We ran r²SCAN on ZrAs2 (Pnma) and found that its formation energy of the most stable exchange antisite pair is 3.24 eV.